Computed values

PBEsol run on tetragonal AuLiMn (space group I4mm), spins up-up-down finished: near-Fermi-level density of states (DOS, window half-width ≈ 0.4 eV) = 0.541 states/eV per atom, spin polarization near EF = -11.70 %, highest spin magnetic moment among all atomic sites = 3.914 μB, energy relative to the ferromagnetically initialized state = 54.79 meV per Mn atom
LDA run on Ti7Ga2O6 (space group C2/m) finished: near-Fermi-level density of states (DOS, window half-width ≈ 0.4 eV) = 0.460 states/eV per atom